r2SCAN+U gives rhombohedral CuFeF6(01-12) surface [R32, rhombohedral] a surface energy σ of 0.95 J/m2.
r²SCAN predicts that the (001) surface of Fe2GeO5 [P2/m] (remark: may be polar) has a surface energy σ of 0.58 J/m2.
r²SCAN gives rhombohedral HfTiMn4(21-31) surface [R3m, rhombohedral] a surface energy σ of 2.17 J/m2.
r2SCAN+D4 gives monoclinic S(021) surface [C2/c, monoclinic] (remark: perhaps lowered by a distortion) a surface energy σ of 0.04 J/m2.
r²SCAN predicts that spinel ZnCr2S4(100) surface [Fd-3m, cubic] (remark: may be polar) has a surface energy σ of 0.98 J/m2.
r²SCAN predicts that the (001) surface of HgMnTe [P4/nmm] has a surface energy σ of 0.07 J/m2.
r²SCAN gives the (01-11) surface of La13Gd3O23 [P3m1] (remark: may be polar) a surface energy σ of 0.77 J/m2.
r2SCAN+U predicts that monoclinic NiFe2O4(121) surface [C2/m, monoclinic] has a surface energy σ of 1.63 J/m2.
r²SCAN gives tetragonal KBaHgSb(100) surface [P4/nmm, tetragonal] a surface energy σ of 0.38 J/m2.
r²SCAN predicts that the (100) surface of Hf2Ni9Ge [P4/mmm] (no spin) has a surface energy σ of 2.45 J/m2.
r2SCAN+rVV10 gives the (0001) surface of SnTeS4 [P-3m1] a surface energy σ of 0.14 J/m2.
r2SCAN+rVV10 predicts that orthorhombic CsEuMgF6(013) surface [Imma, orthorhombic] (remark: may be polar) has a surface energy σ of 0.60 J/m2.